Computed values

Compound; Space group; Method; Computed band-gap energy [eV]
CdZnTe2; P3m1, #156; GLLB-SC; 1.32
Al2AsSb; P3m1; DFT-HSE06; 0.99